Simulation summary

DFT (r2SCAN) predicts that Mn2FeO4 (C2/c) has a volume of 10.9 Å³/atom.

DFT (r2SCAN) predicts that CeRu4Al3 (Im-3m) has a net magnetic moment of 0.00 μB/atom.